{"compound": "amorphous In-Ga-Zn-O (In:Ga:Zn = 10:1:1)", "system": "O atom (bonded to 2 In and 1 Ga at 1.81 to 2.13 Å), no defects, quench #1", "method": "HSE06 on r²SCAN geometries", "remark": "such values missed their lab check; a learned potential made the glass", "¹⁷O quadrupolar coupling constant C_Q [MHz]": 4.91}